DFT results

Q: What does HSE06 hybrid DFT give for ordered PbS0.25Se0.5Te0.25 (Cmme, #67) (remark: doubtful: it includes the strain energy of another functional's geometry)?
A: The energy relative to the I-4m2 order is -4.531 meV/atom.

Q: What does rev-vdW-DF2 give for SnS (P21/m, #11) ((001) in-plane biaxial strain of +2%)?
A: The hole mass (harmonic mean over directions) is 0.169 m_e, the energy relative to the unstrained cell is 4.932 meV/atom and the mean in-plane stress, positive in tension is 1.597 GPa.
As measured, unstrained SnS (orthorhombic, Pnma) has a hole mass of 0.95 m_e (density-of-states).

Task: estimate the DFT (PBEsol) result for Sr2Se3 (P-1, #2).
Answer: volume 29 Å³ per atom

Q: What does SCAN+rVV10 give for In2Al3BN6 (R3, #146) (remark: doubtful: it includes the strain energy of another functional's geometry)?
A: The formation energy is -1.0 eV per atom.